Calculated properties

formula & symmetry & case & theory & remark & result \\
\hline
NbSbO4 & Pnna & electrons & HSE06 + SOC & - & Seebeck coefficient S at T = 300 K and doping concentration 1e+18 cm⁻³ -625 μV K⁻¹; Seebeck coefficient S at T = 300 K and doping concentration 1e+19 cm⁻³ -427 μV K⁻¹; Seebeck coefficient S at T = 300 K and doping concentration 1e+20 cm⁻³ -234 μV K⁻¹; Seebeck coefficient S at T = 300 K and doping concentration 1e+21 cm⁻³ -71 μV K⁻¹ \\
Co3InSnS2 & R-3m & electrons & HSE06 + SOC & - & Seebeck coefficient S at T = 300 K and doping concentration 1e+18 cm⁻³ -733 μV K⁻¹; Seebeck coefficient S at T = 300 K and doping concentration 1e+19 cm⁻³ -535 μV K⁻¹; Seebeck coefficient S at T = 300 K and doping concentration 1e+20 cm⁻³ -338 μV K⁻¹; Seebeck coefficient S at T = 300 K and doping concentration 1e+21 cm⁻³ -156 μV K⁻¹ \\
rhombohedral KIn$_{3}$Cr$_{2}$O$_{8}$(OH)$_{6}$ & R$\bar{3}$m & p-type carriers & r2SCAN + SOC & - & maximum power factor per unit relaxation time (PF/τ) at 300 K 8.2 ×10¹⁰ W/(m K² s); maximum power factor per unit relaxation time (PF/τ) at 600 K 12 ×10¹⁰ W/(m K² s); maximum power factor per unit relaxation time (PF/τ) at 900 K 14 ×10¹⁰ W/(m K² s) \\
Mg2In2Se5 & P-3m1 & - & r2SCAN+rVV10 & without LO-TO splitting & highest Γ-point phonon frequency 303 1/cm \\
tetragonal MgPtTeO$_{6}$ & P4$_{2}$nm & - & r2SCAN meta-GGA & - & 298 K rms displacement ⟨u_c²⟩^(1/2) of magnesium atoms 0.058 Å; root-mean-square displacement of magnesium perpendicular to the c axis at 298 K 0.069 Å; 298 K rms displacement ⟨u_c²⟩^(1/2) of platinum atoms 0.043 Å; root-mean-square displacement of platinum perpendicular to the c axis at 298 K 0.047 Å; 298 K rms displacement ⟨u_c²⟩^(1/2) of tellurium atoms 0.044 Å; root-mean-square displacement of tellurium perpendicular to the c axis at 298 K 0.049 Å \\
Ca2Ge3O8 & C2/m & holes & HSE06 + SOC & - & Seebeck coefficient S at T = 600 K and doping concentration 1e+18 cm⁻³ 821 μV K⁻¹; Seebeck coefficient S at T = 600 K and doping concentration 1e+19 cm⁻³ 623 μV K⁻¹; Seebeck coefficient S at T = 600 K and doping concentration 1e+20 cm⁻³ 424 μV K⁻¹; Seebeck coefficient S at T = 600 K and doping concentration 1e+21 cm⁻³ 224 μV K⁻¹ \\
Zr2ON2 & P1 & holes & r2SCAN + SOC & - & Seebeck coefficient S at T = 300 K and doping concentration 1e+18 cm⁻³ 610 μV K⁻¹; Seebeck coefficient S at T = 300 K and doping concentration 1e+19 cm⁻³ 412 μV K⁻¹; Seebeck coefficient S at T = 300 K and doping concentration 1e+20 cm⁻³ 221 μV K⁻¹; Seebeck coefficient S at T = 300 K and doping concentration 1e+21 cm⁻³ 59 μV K⁻¹ \\
Ti7TaC8 & Fm-3m & - & r2SCAN meta-GGA & - & pressure derivative of the highest mode frequency 3.3 cm-1/GPa; Grüneisen parameter of the highest-frequency mode 1.15; minimum Grüneisen coefficient of vibrational modes with wavenumbers of at least 50 cm-1 1.09; bulk modulus B 272 GPa \\
trigonal Na$_{3}$ReO$_{5}$ & P3$_{1}$21 & - & r2SCAN meta-GGA & - & high-frequency dielectric constant 3.00; lattice contribution to the static dielectric constant 7.20; optical index n 1.73; n$_{max}$ − n$_{min}$ 0.013; sub-bandgap reflectance 0.072; optical polarizability 11.3 Å³ per formula unit \\
rhombohedral Sc$_{6}$IrO$_{12}$ & R$\bar{3}$ & - & r2SCAN meta-GGA & - & 298 K rms displacement ⟨u_c²⟩^(1/2) of scandium atoms 0.067 Å; root-mean-square displacement of scandium perpendicular to the c axis at 298 K 0.072 Å; 298 K rms displacement ⟨u_c²⟩^(1/2) of iridium atoms 0.051 Å; root-mean-square displacement of iridium perpendicular to the c axis at 298 K 0.052 Å; 298 K rms displacement ⟨u_c²⟩^(1/2) of oxygen atoms 0.075 Å; root-mean-square displacement of oxygen perpendicular to the c axis at 298 K 0.082 Å \\
trigonal dilithium hexafluorozirconate & P$\bar{3}$1m & - & r2SCAN meta-GGA & - & total (electronic + ionic) dielectric constant 9.1 \\
monoclinic BaAgRu$_{2}$O$_{8}$ & C2/m & - & r2SCAN meta-GGA & has imaginary modes; without LO-TO splitting & highest Γ-point phonon frequency 838 1/cm \\